First-principles data

amorphous InGaZnO₄ with a low mass density of 4.75 g cm⁻³, O atom (bonded to 2 In and 1 Zn; 2.41 Å from the defect) at an O vacancy holding one H (charge -1; as H on metal; the missing O was bonded to 3 In; nearest metals In at 2.0 Å, In at 2.6 Å, In at 2.9 Å, Zn at 3.1 Å and In at 3.6 Å)
functional: r²SCAN
remark: such values missed their lab check; a learned potential made the glass; metals trap two of the electrons, and in HSE06 such forms are almost never as stable as charge +1
quadrupole coupling C_Q of ¹⁷O: 5.92 MHz
field-gradient asymmetry η: 0.42